| formula | symmetry | method | result |
|---|---|---|---|
| Cd4TeSeS2 | I-42m | DFT-HSE06 | calculated direct gap E_g^dir 1.59 eV; calculated E_g (with SOC) 1.43 eV; calculated direct band gap with SOC 1.43 eV |
| MnFr2Cl6 | Fm-3m | DFT-HSE06 | calculated direct gap E_g^dir 2.28 eV; calculated E_g (with SOC) 2.23 eV |
| SiAsTe3 | R-3 | DFT-HSE06 | calculated direct gap E_g^dir 1.15 eV; calculated E_g (with SOC) 0.89 eV; calculated direct band gap with SOC 0.93 eV |
| Al2SrAs2 | R-3m | DFT-HSE06 | calculated direct gap E_g^dir 1.26 eV; calculated E_g (with SOC) 0.58 eV |